Computed values

Calculations on Si_Ge in TaLaGe (space group P4/nmm) (1 of 8 replaced) with PET-MAD-S 1.6 (machine-learned potential) yield an energy of substitution of 0.06 eV.

Calculations on neutral V_Se (site 3 of 5) in Zn₃Cd₃SSe₅ (space group P3m1) (36-atom cell, chemical potentials of the pure elements) with r2SCAN meta-GGA yield a formation energy of 2.53 eV.

Calculations on a (010)-oriented surface of W₂Ta₂C₃Si (space group C2/m) (6.1 Å thick film) with DFT (PBEsol) yield a mean NN distance of 2.093 angstrom, a vertical distance between the film's topmost and bottommost nuclei of 5.648 angstrom and a shortest nearest-neighbor distance of 1.947 angstrom.

With BEEF-vdW, we obtain for neutral V_Hf (site 2 of 2) in ordered Hf₀.₇₅Zr₀.₂₅N (space group P6̄m2) (32-atom cell, chemical potentials of the pure elements) (remark: doubtful: it includes the strain energy of another functional's geometry) a formation energy of 3.52 eV.

With HSE06 hybrid DFT, we obtain for a neutral Gd vacancy in GdH2O2Cl (space group P21/m) (24-atom cell) a calculated occupied-unoccupied gap of 2.645 eV, a total magnetization of the cell of 22 Bohr magnetons and a largest atomic spin magnetic moment of 6.851 Bohr magnetons.

With DFT (PBEsol), we obtain for PtK₂RbO₄ (space group I4̄m2) a D(E) averaged from about 0.2 eV below to about 0.2 eV above E_F of 1.480 states/eV per atom, a Voigt–Reuss–Hill shear modulus of 19.66 GPa, a VRH-averaged elastic modulus E of 50.23 GPa, a C11 of 94.50 GPa, a C12 of 40.07 GPa and a C13 of 18.14 GPa.

With r2SCAN meta-GGA, we obtain for CuCdSi₂P₄ (space group I4̄) a bulk modulus B of 90 GPa.

Calculations on a (010)-oriented surface of ordered Mg₀.₂Cd₀.₂Zn₀.₆Te (space group Cm) (6.6 Å thick film) with r2SCAN meta-GGA yield a surface energy per unit area of 0.33 J/m2.

With MS-B86bl, we obtain for Mn_Fe in Al₆Fe (space group Cmcm) (1 of 4 replaced) (remark: doubtful: it includes the strain energy of another functional's geometry) an energy of substitution of 0.15 eV.

With r2SCAN meta-GGA, we obtain for S_O (4-fold site) in Ti₂LaKO₆ (space group C2/m) (1 of 18 replaced) an energy of substitution of 2.72 eV.

Calculations on AgAuSr (space group P6̄m2) with rMS-RPBEl (remark: doubtful: it includes the strain energy of another functional's geometry) yield an E_form of -0.51 eV per atom.

Calculations on a (100)-oriented surface of PdBaGeSi₂ (space group I4mm) (8.8 Å thick film) with r2SCAN meta-GGA yield a surface energy per unit area of 0.78 J/m2.

With HSE06 hybrid DFT, we obtain for Au₂Sr₂Sb (space group Immm) (remark: doubtful: it includes the strain energy of another functional's geometry) an E_form of -0.79 eV per atom.

Calculations on a neutral Rh vacancy in CuRh2O4 (space group Fd-3m) (28-atom cell) with r2SCAN+D3(BJ) yield a D(E) averaged from about 0.4 eV below to about 0.4 eV above E_F of 0.656 states/eV per atom, a spin polarization near the Fermi level of -29.93 %, a total magnetization of the cell of 4.919 Bohr magnetons and a largest atomic spin magnetic moment of 0.422 Bohr magnetons.

Calculations on a neutral N vacancy (site 6 of 8) in Sc2In3Ga3N8 (space group Cm) (32-atom cell) with r2SCAN meta-GGA yield an average outward relaxation of the first-neighbor shell around the defect of -0.059 angstrom and a maximum host-atom displacement Δr_max of 0.206 angstrom.

With PET-OMat-S (machine-learned potential), we obtain for vanadium substituting for Zr (site 2 of 3) in ordered Hf₀.₆₂₅Zr₀.₃₇₅C (space group P3m1) (1 of 9 replaced) an energy of substitution of 1.38 eV.

Calculations on neutral Agᵢ in Ag₂Te₃Mo₃O₁₆ (space group C2) (24-atom cell, chemical potentials of the pure elements) with LAK (remark: doubtful: it includes the strain energy of another functional's geometry) yield a formation energy of 2.20 eV.

With r2SCAN meta-GGA, we obtain for neutral Cᵢ in AuPd₃Ca₂Si₄ (space group P4̄m2) (30 atoms per supercell) a D(E) averaged from about 0.4 eV below to about 0.4 eV above E_F of 0.394 states/eV per atom.

Calculations on neutral V_Mn in Ir₃MnLa₂ (space group R3̄m) (24-atom cell, chemical potentials of the pure elements) with MACE-MPA-0 (machine-learned potential) yield a formation energy of 1.60 eV.

With GAM, we obtain for Zn₂CoFeHf₈ (space group I4/mmm) a mean atomic volume of 19.0 Å³/atom.

With HSE03, we obtain for K_Sr in ordered SrPt₂Ga₀.₅Al₁.₅ (space group C222) (1 of 6 replaced) a D(E) averaged from about 0.4 eV below to about 0.4 eV above E_F of 0.371 states/eV per atom.

Calculations on Cl_Se in zinc-blende MgSe (space group F4̄3m) (1 of 27 replaced) with WC yield a calculated largest energy gap near the Fermi level of 2.558 eV and a calculated occupied-unoccupied gap of 0.000 eV. In the lab, undoped MgSe (zinc blende, F-43m) shows a band gap of 4.05 eV (300 K).

Calculations on a (100)-oriented surface of Rb₅H₃Cl₂ (space group C2/m) (6.2 Å thick film) with r2SCAN meta-GGA yield a conduction band minimum below the vacuum level of 0.96 eV.

Calculations on a (001)-oriented surface of InNb₄Te₄Se₄ (space group F4̄3m) (5.5 Å thick film) with r2SCAN meta-GGA yield a mean NN distance of 2.619 angstrom, a vertical distance between the film's topmost and bottommost nuclei of 3.285 angstrom and a shortest nearest-neighbor distance of 2.492 angstrom.